Simulation summary

Formula & Space group & Method & Result \\
\hline
Sc$_8$AsPS$_4$ & Amm2 & r2SCAN & mean nearest-neighbour (NN) distance of phosphorus for a coordination number of 6 2.724 Å \\
Sr$_6$As$_2$PAt$_3$ & C2/m & r2SCAN & mean nearest-neighbour (NN) distance of phosphorus for a coordination number of 6 3.044 Å; mean nearest-neighbour (NN) distance of arsenic for a coordination number of 6 3.093 Å \\
Cs$_2$Rb$_2$Na$_8$As$_3$P & Fmm2 & HSE06 & mean nearest-neighbour (NN) distance of phosphorus for a coordination number of 6 2.953 Å \\
Ta$_2$Nb$_2$AsP$_7$ & P1 & r2SCAN & mean nearest-neighbour (NN) distance of phosphorus for a coordination number of 6 2.626 Å \\
La$_2$PSe & C2/c & r2SCAN & mean nearest-neighbour (NN) distance of phosphorus for a coordination number of 6 2.992 Å \\